DFT results

crystal, case, functional, remark, result
a-Si3N4 with an areal density of 4.3 per nm² for NH2 and 4.3 per nm² for NH, "reaction [CH3O3S]* + Ru(EtCp)2 → EtCp* + [CH3O3S]Ru(EtCp) (Ru(EtCp)2 = bis(ethylcyclopentadienyl)ruthenium) at a full inhibitor layer of methanesulfonic acid (bound by MeSO3H + NH2* → CH3SO3* + NH3; 3.4 per nm²), less one molecule per cell,, 1.16 nm² surface unit cell, gas-phase pressure of 10 Pa", transition-state theory on r²SCAN+rVV10, "not checked against measurements; from a constrained structure, not a true saddle; its edge-sharing tetrahedra may be unusually reactive; one patch of a glass that a learned potential made; the final products' energy is unknown; the slab has a lower form; with estimated vibrations", "log10 of the net turnover frequency in s⁻¹ at 150 °C, neglecting competing reactions -55.1; log10 of the net turnover frequency in s⁻¹ at 250 °C, neglecting competing reactions -44.9; log10 of the net turnover frequency in s⁻¹ at 350 °C, neglecting competing reactions -37.9"
TiN(100) (clean surface), "reaction Mo(MeCp)(CO)2(NO) → O* + C8H7MoNO2* (Mo(MeCp)(CO)2(NO) = dicarbonyl(methylcyclopentadienyl)(nitrosyl)molybdenum) at a full inhibitor layer of acetic acid (bound by AcOH → C2H3O2* + ½ H2; 5.6 per nm²), less one molecule per cell,, 1.78 nm² surface unit cell, gas-phase pressure of 10 Pa", transition-state theory on r²SCAN+rVV10, not checked against measurements; its electronic state is in doubt; with estimated vibrations, "log10 of the net turnover frequency in s⁻¹ at 150 °C, neglecting competing reactions 4.2; log10 of the net turnover frequency in s⁻¹ at 250 °C, neglecting competing reactions 4.1; log10 of the net turnover frequency in s⁻¹ at 350 °C, neglecting competing reactions 3.5"
clean W(110), "reaction EtI → C2H4* + I* + H* (in which further bonds part too; EtI = iodoethane), 1.13 nm² surface unit cell, gas-phase pressure of 10 Pa", transition-state theory on r²SCAN+rVV10, this method missed its lab check on sticking probabilities; a structure isn't fully relaxed; other bonds change too, "log10 of the net turnover frequency in s⁻¹ at 150 °C, neglecting competing reactions 4.3; log10 of the net turnover frequency in s⁻¹ at 250 °C, neglecting competing reactions 4.3; log10 of the net turnover frequency in s⁻¹ at 350 °C, neglecting competing reactions 4.2; log10 of the net turnover frequency in s⁻¹ at 450 °C, neglecting competing reactions 4.2"
clean Ru(0001), "reaction [C6H17N2Si]* + Ti(NMe2)4 → NMe2* + [C6H17N2Si]Ti(NMe2)3* (Ti(NMe2)4 = tetrakis(dimethylamido)titanium) at a full inhibitor layer of bis(dimethylamino)dimethylsilane (bound by SiMe2(NMe2)2 → SiC6H17N2* + ½ H2; 1.9 per nm²), less one molecule per cell,, 1.57 nm² surface unit cell, gas-phase pressure of 10 Pa", transition-state theory on r²SCAN+rVV10, "not checked against measurements; from a constrained structure, not a true saddle; the final products' energy is unknown; with estimated vibrations", "log10 of the net turnover frequency in s⁻¹ at 150 °C, neglecting competing reactions -22.4; log10 of the net turnover frequency in s⁻¹ at 250 °C, neglecting competing reactions -19.4; log10 of the net turnover frequency in s⁻¹ at 350 °C, neglecting competing reactions -17.4"